DFT results

Q: What does HSE06 on r2SCAN geometries give for an O atom (bonded to 2 In and 1 Ga; 3.50 Å from the defect) at an O vacancy (charge 0; the missing O was bonded to 3 In and 1 Zn; nearest metals In at 1.5 Å, In at 2.0 Å, Zn at 2.8 Å, In at 2.8 Å and In at 3.3 Å) in low-density a-InGaZnO4 (ρ = 5.24 g/cm³) (remark: such values missed their lab check; a learned potential made the glass)?
A: The quadrupole coupling C_Q of ¹⁷O is 5.60 MHz.